We ran r²SCAN on an In atom (bonded to 5 O; 3.22 Å from the defect) at two interstitial H from a split H2 (charge 0; as one H on metal and a hydroxyl; the metals nearest to either H are Zn at 1.6 Å, Zn at 2.4 Å, In at 2.5 Å, Zn at 2.6 Å and In at 2.7 Å) in amorphous In-Zn-O with In:Zn = 2:1 (remark: not checked against measurements; a learned potential made the glass; with the core hole its sign may differ) and found that its initial-state ΔBE(In 1s) vs. the In mean in the defect-free film is 0.03 eV and its initial-state In 1s core-level binding energy shift relative to the same atom in the defect-free structure is -0.06 eV.

We ran r²SCAN on an In atom (bonded to 5 O; to 6 O without the defect; 2.51 Å from the defect) at an O vacancy (charge +2; the missing O was bonded to 2 In and 2 Ga; nearest metals Ga at 2.0 Å, Ga at 2.1 Å, In at 2.4 Å, In at 2.5 Å and Ga at 3.2 Å) in amorphous In-Ga-O with In:Ga = 1:1 (remark: not checked against measurements; a learned potential made the glass; without the cell's charged background, about 0.2 eV higher per unit of positive charge; with the core hole its sign may differ) and found that its initial-state ΔBE(In 1s) vs. the In mean in the defect-free film is -0.12 eV and its initial-state In 1s core-level binding energy shift relative to the same atom in the defect-free structure is 0.26 eV.

When an In atom (bonded to 5 O; to 6 O without the defect; 3.85 Å from the defect) at an O vacancy (charge +2; the missing O was bonded to 1 Ga and 3 Zn; nearest metals Zn at 2.3 Å, Zn at 2.4 Å, Zn at 2.6 Å, Ga at 3.0 Å and Zn at 3.4 Å) in a-InGaZnO (In:Ga:Zn = 2:1:3) is calculated with r²SCAN (remark: not checked against measurements; a learned potential made the glass; without the cell's charged background, about 0.2 eV higher per unit of positive charge; with the core hole its sign may differ), the initial-state ΔBE(In 1s) vs. the In mean in the defect-free film is -0.23 eV and the initial-state In 1s core-level binding energy shift relative to the same atom in the defect-free structure is 0.01 eV.

We ran r²SCAN on an In atom (bonded to 5 O; 3.49 Å from the defect) at an O vacancy with one H 2.5 Å away (charge -1; as H on metal; the missing O was bonded to 1 In and 2 Zn; the metals nearest to the vacant site are Zn at 1.2 Å, In at 1.9 Å, Zn at 2.8 Å, Ga at 3.1 Å and Ga at 3.4 Å) in amorphous InGaZnO4 of low density (5.24 g/cm³) (remark: not checked against measurements; a learned potential made the glass; metals trap two of the electrons, and in HSE06 such forms are almost never as stable as charge +1; without the cell's charged background, about 0.2 eV higher per unit of positive charge; with the core hole its sign may differ) and found that its initial-state ΔBE(In 1s) vs. the In mean in the defect-free film is 0.30 eV and its initial-state In 1s core-level binding energy shift relative to the same atom in the defect-free structure is -0.20 eV.

When an In atom (bonded to 4 O; to 5 O without the defect; 2.47 Å from the defect) at an O vacancy (charge +2; the missing O was bonded to 4 In; nearest metals In at 2.0 Å, In at 2.5 Å, In at 2.9 Å, In at 3.0 Å and Zn at 3.2 Å) in amorphous In-Zn-O with In:Zn = 5:1 is calculated with r²SCAN (remark: not checked against measurements; a learned potential made the glass; includes a lasting rearrangement of the glass; without the cell's charged background, about 0.2 eV higher per unit of positive charge; with the core hole its sign may differ), the initial-state ΔBE(In 1s) vs. the In mean in the defect-free film is 0.36 eV and the initial-state In 1s core-level binding energy shift relative to the same atom in the defect-free structure is 0.36 eV.

When an In atom (bonded to 6 O; 3.48 Å from the defect) at interstitial H (charge +1; as a hydroxyl; nearest metals Ga at 2.4 Å, Ga at 2.5 Å, Ga at 3.2 Å, Ga at 3.2 Å and In at 3.5 Å) in a-InGaZnO (In:Ga:Zn = 2:3:1) is calculated with r²SCAN (remark: not checked against measurements; a learned potential made the glass; includes a lasting rearrangement of the glass; without the cell's charged background, about 0.2 eV higher per unit of positive charge; with the core hole its sign may differ), the initial-state ΔBE(In 1s) vs. the In mean in the defect-free film is -0.17 eV and the initial-state In 1s core-level binding energy shift relative to the same atom in the defect-free structure is 0.08 eV.

We ran r²SCAN on an In atom (bonded to 6 O; 3.88 Å from the defect) at an O vacancy (charge 0; the missing O was bonded to 1 In and 2 Ga; nearest metals Ga at 1.5 Å, In at 2.1 Å, Ga at 2.1 Å, In at 3.0 Å and In at 3.5 Å) in amorphous In-Ga oxide (In:Ga = 2:1) (remark: not checked against measurements; a learned potential made the glass; with the core hole its sign may differ) and found that its initial-state ΔBE(In 1s) vs. the In mean in the defect-free film is 0.23 eV and its initial-state In 1s core-level binding energy shift relative to the same atom in the defect-free structure is 0.06 eV.

We ran r²SCAN on an In atom (bonded to 6 O; 3.80 Å from the defect) at an O vacancy (charge +2; the missing O was bonded to 1 In, 2 Ga and 1 Zn; nearest metals In at 2.0 Å, Ga at 2.3 Å, Zn at 2.4 Å, Ga at 2.4 Å and In at 2.7 Å) in a-InGaZnO (In:Ga:Zn = 1:3:2) (remark: not checked against measurements; a learned potential made the glass; includes a lasting rearrangement of the glass; without the cell's charged background, about 0.2 eV higher per unit of positive charge; with the core hole its sign may differ) and found that its initial-state ΔBE(In 1s) vs. the In mean in the defect-free film is 0.07 eV and its initial-state In 1s core-level binding energy shift relative to the same atom in the defect-free structure is 0.20 eV.

When an In atom (bonded to 5 O; to 6 O without the defect; 2.24 Å from the defect) at an O vacancy (charge +2; the missing O was bonded to 4 In; nearest metals In at 2.2 Å, In at 2.6 Å, In at 2.7 Å, In at 2.8 Å and In at 3.6 Å) in amorphous In2O3 is calculated with r²SCAN (remark: not checked against measurements; a learned potential made the glass; includes a lasting rearrangement of the glass; without the cell's charged background, about 0.2 eV higher per unit of positive charge; with the core hole its sign may differ), the initial-state ΔBE(In 1s) vs. the In mean in the defect-free film is 0.14 eV and the initial-state In 1s core-level binding energy shift relative to the same atom in the defect-free structure is 0.35 eV.

We ran r²SCAN on an In atom (bonded to 5 O; to 6 O without the defect; 2.63 Å from the defect) at an O vacancy (charge +2; the missing O was bonded to 4 In; nearest metals In at 2.3 Å, In at 2.5 Å, In at 2.6 Å, In at 2.9 Å and In at 3.2 Å) in a-InGaZnO (In:Ga:Zn = 3:2:1) (remark: not checked against measurements; a learned potential made the glass; without the cell's charged background, about 0.2 eV higher per unit of positive charge; with the core hole its sign may differ) and found that its initial-state ΔBE(In 1s) vs. the In mean in the defect-free film is -0.18 eV and its initial-state In 1s core-level binding energy shift relative to the same atom in the defect-free structure is 0.21 eV.

We ran r²SCAN on an In atom (neighbours O at 2.03, 2.05, 2.07 and 2.07 Å; nearest metal Zn at 3.27 Å; 2.26 Å from the defect) at an O vacancy (charge +2; the missing O was bonded to 2 In, 1 Ga and 1 Zn; nearest metals Ga at 2.1 Å, In at 2.3 Å, Zn at 2.6 Å, In at 3.1 Å and Zn at 3.3 Å) in a-InGaZnO (In:Ga:Zn = 1:2:1) (remark: not checked against measurements; a learned potential made the glass; without the cell's charged background, about 0.2 eV higher per unit of positive charge; with the core hole its sign may differ) and found that its initial-state ΔBE(In 1s) vs. the In mean in the defect-free film is 0.53 eV and its initial-state In 1s core-level binding energy shift relative to the same atom in the defect-free structure is 0.53 eV.

We ran r²SCAN on an In atom (neighbours O at 2.09, 2.10, 2.20 and 2.25 Å; H at 1.75 Å; nearest metal In at 3.18 Å; 1.75 Å from the defect) at an O vacancy holding one H (charge -1; as H on metal; the missing O was bonded to 4 In; nearest metals In at 1.6 Å, In at 2.0 Å, In at 2.3 Å, In at 2.7 Å and In at 3.8 Å) in amorphous In-Ga-Zn oxide (In:Ga:Zn = 4:1:1) (remark: not checked against measurements; a learned potential made the glass; it may ionize in a larger cell; metals trap two of the electrons, and in HSE06 such forms are almost never as stable as charge +1; without the cell's charged background, about 0.2 eV higher per unit of positive charge; with the core hole its sign may differ) and found that its initial-state ΔBE(In 1s) vs. the In mean in the defect-free film is 0.22 eV and its initial-state In 1s core-level binding energy shift relative to the same atom in the defect-free structure is -0.01 eV.

When an In atom (with a share of the trapped electrons; neighbours O at 2.17, 2.28, 2.29 and 2.44 Å; H at 2.02 Å; nearest metal In at 2.80 Å; 2.02 Å from the defect) at an O vacancy with one H 3.6 Å away (charge -1; as H on metal; the missing O was bonded to 2 In and 2 Zn; the metals nearest to the vacant site are In at 1.8 Å, In at 2.1 Å, Zn at 2.3 Å, Zn at 2.4 Å and In at 3.5 Å) in a-InGaZnO (In:Ga:Zn = 1:1:4) is calculated with r²SCAN (remark: not checked against measurements; a learned potential made the glass; it may ionize in a larger cell; metals trap two of the electrons, and in HSE06 such forms are almost never as stable as charge +1; without the cell's charged background, about 0.2 eV higher per unit of positive charge; with the core hole its sign may differ), the initial-state ΔBE(In 1s) vs. the In mean in the defect-free film is -0.01 eV and the initial-state In 1s core-level binding energy shift relative to the same atom in the defect-free structure is 0.30 eV.

We ran r²SCAN on an In atom (bonded to 5 O; 3.99 Å from the defect) at an O vacancy holding one H (charge -1; as H on metal; the missing O was bonded to 1 Ga and 2 Zn; nearest metals Zn at 1.6 Å, Ga at 1.6 Å, Zn at 2.6 Å, Zn at 2.7 Å and Zn at 3.4 Å) in amorphous In-Ga-Zn oxide (In:Ga:Zn = 2:1:1) (remark: not checked against measurements; a learned potential made the glass; it may ionize in a larger cell; metals trap two of the electrons, and in HSE06 such forms are almost never as stable as charge +1; without the cell's charged background, about 0.2 eV higher per unit of positive charge; with the core hole its sign may differ) and found that its initial-state ΔBE(In 1s) vs. the In mean in the defect-free film is -0.04 eV and its initial-state In 1s core-level binding energy shift relative to the same atom in the defect-free structure is -0.11 eV.

When an In atom (neighbours O at 2.08, 2.11, 2.17, 2.18, 2.26 and 2.28 Å; nearest metal In at 3.09 Å; 2.71 Å from the defect) at interstitial H (charge +1; as a hydroxyl; nearest metals In at 2.7 Å, In at 2.8 Å, Zn at 2.9 Å, Zn at 2.9 Å and Ga at 3.1 Å) in a-InGaZnO (In:Ga:Zn = 1:1:2) is calculated with r²SCAN (remark: not checked against measurements; a learned potential made the glass; without the cell's charged background, about 0.2 eV higher per unit of positive charge; with the core hole its sign may differ), the initial-state ΔBE(In 1s) vs. the In mean in the defect-free film is -0.31 eV and the initial-state In 1s core-level binding energy shift relative to the same atom in the defect-free structure is -0.10 eV.

We ran r²SCAN on an In atom (bonded to 5 O; to 6 O without the defect; 2.61 Å from the defect) at an O vacancy (charge +2; the missing O was bonded to 2 In, 1 Ga and 1 Zn; nearest metals Ga at 1.6 Å, Zn at 2.1 Å, In at 2.6 Å, In at 2.8 Å and Zn at 3.4 Å) in a-InGaZnO (In:Ga:Zn = 2:1:2) (remark: not checked against measurements; a learned potential made the glass; without the cell's charged background, about 0.2 eV higher per unit of positive charge; with the core hole its sign may differ) and found that its initial-state ΔBE(In 1s) vs. the In mean in the defect-free film is 0.34 eV and its initial-state In 1s core-level binding energy shift relative to the same atom in the defect-free structure is 0.28 eV.

We ran r²SCAN on an In atom (bonded to 5 O; 3.66 Å from the defect) at an O vacancy (charge +2; the missing O was bonded to 1 In and 2 Ga; nearest metals Ga at 1.9 Å, In at 2.2 Å, Ga at 2.3 Å, Ga at 3.2 Å and Ga at 3.3 Å) in amorphous In-Ga oxide (In:Ga = 1:5) (remark: not checked against measurements; a learned potential made the glass; without the cell's charged background, about 0.2 eV higher per unit of positive charge; with the core hole its sign may differ) and found that its initial-state ΔBE(In 1s) vs. the In mean in the defect-free film is 0.13 eV and its initial-state In 1s core-level binding energy shift relative to the same atom in the defect-free structure is -0.28 eV.

We ran r²SCAN on an In atom (bonded to 6 O; 3.96 Å from the defect) at interstitial H (charge +1; as a hydroxyl; nearest metals In at 2.6 Å, In at 2.7 Å, In at 2.7 Å, Zn at 2.9 Å and Ga at 2.9 Å) in a-InGaZnO (In:Ga:Zn = 5:1:6) (remark: not checked against measurements; a learned potential made the glass; includes a lasting rearrangement of the glass; without the cell's charged background, about 0.2 eV higher per unit of positive charge; with the core hole its sign may differ) and found that its initial-state ΔBE(In 1s) vs. the In mean in the defect-free film is 0.06 eV and its initial-state In 1s core-level binding energy shift relative to the same atom in the defect-free structure is 0.01 eV.

When an In atom (neighbours O at 2.06, 2.19, 2.22, 2.24 and 2.25 Å; H at 1.84 Å; nearest metal In at 3.02 Å; 1.84 Å from the defect) at an O vacancy holding two H (charge 0; as two H on metals; the missing O was bonded to 2 In and 2 Zn; nearest metals Zn at 1.9 Å, In at 2.4 Å, Zn at 2.6 Å, In at 2.8 Å and Zn at 3.0 Å) in amorphous In-Zn-O with In:Zn = 1:2 is calculated with r²SCAN (remark: not checked against measurements; a learned potential made the glass; with the core hole its sign may differ), the initial-state ΔBE(In 1s) vs. the In mean in the defect-free film is -0.30 eV and the initial-state In 1s core-level binding energy shift relative to the same atom in the defect-free structure is -0.03 eV.

When an In atom (bonded to 5 O; to 6 O without the defect; 3.40 Å from the defect) at interstitial H (charge -1; as H on metal; nearest metals In at 1.8 Å, In at 2.6 Å, In at 2.9 Å, In at 3.0 Å and In at 3.1 Å) in a-InGaZnO (In:Ga:Zn = 10:1:1) is calculated with r²SCAN (remark: not checked against measurements; a learned potential made the glass; the structure isn't a minimum in HSE06; usually not the lowest form at this charge; without the cell's charged background, about 0.2 eV higher per unit of positive charge; with the core hole its sign may differ), the initial-state ΔBE(In 1s) vs. the In mean in the defect-free film is 0.33 eV and the initial-state In 1s core-level binding energy shift relative to the same atom in the defect-free structure is -0.07 eV.

When an In atom (bonded to 6 O; 3.05 Å from the defect) at interstitial H (charge -1; as a hydroxyl; nearest metals In at 2.4 Å, In at 2.5 Å, Zn at 2.6 Å, Zn at 2.8 Å and In at 3.0 Å) in amorphous In-Zn oxide (In:Zn = 1:3) is calculated with r²SCAN (remark: not checked against measurements; a learned potential made the glass; it may ionize in a larger cell; metals trap two of the electrons, and in HSE06 such forms are almost never as stable as charge +1; without the cell's charged background, about 0.2 eV higher per unit of positive charge; with the core hole its sign may differ), the initial-state ΔBE(In 1s) vs. the In mean in the defect-free film is -0.73 eV and the initial-state In 1s core-level binding energy shift relative to the same atom in the defect-free structure is -0.03 eV.

We ran r²SCAN on an In atom (neighbours O at 2.02, 2.13, 2.14, 2.16, 2.19 and 2.50 Å; nearest metal Ga at 3.13 Å) in amorphous In-Ga oxide (In:Ga = 1:2) (defect-free, quenched sample 7) (remark: not checked against measurements; a learned potential made the glass) and found that its initial-state ΔBE(In 1s) vs. the In mean in the defect-free film is -0.42 eV.

We ran r²SCAN on an In atom (bonded to 5 O; 2.68 Å from the defect) at interstitial H (charge -1; as H on metal; nearest metals Zn at 1.7 Å, In at 1.9 Å, In at 2.7 Å, In at 3.3 Å and Ga at 3.3 Å) in a-InGaZnO (In:Ga:Zn = 5:1:3) (remark: not checked against measurements; a learned potential made the glass; usually not the lowest form at this charge; without the cell's charged background, about 0.2 eV higher per unit of positive charge; with the core hole its sign may differ) and found that its initial-state ΔBE(In 1s) vs. the In mean in the defect-free film is -0.13 eV and its initial-state In 1s core-level binding energy shift relative to the same atom in the defect-free structure is -0.08 eV.

When an In atom (bonded to 5 O; 3.88 Å from the defect) at an O vacancy (charge +2; the missing O was bonded to 1 In and 2 Ga; nearest metals Ga at 2.1 Å, Ga at 2.2 Å, In at 2.8 Å, In at 3.4 Å and In at 3.5 Å) in a-InGaZnO (In:Ga:Zn = 3:1:1) is calculated with r²SCAN (remark: not checked against measurements; a learned potential made the glass; without the cell's charged background, about 0.2 eV higher per unit of positive charge; with the core hole its sign may differ), the initial-state ΔBE(In 1s) vs. the In mean in the defect-free film is -0.35 eV and the initial-state In 1s core-level binding energy shift relative to the same atom in the defect-free structure is 0.02 eV.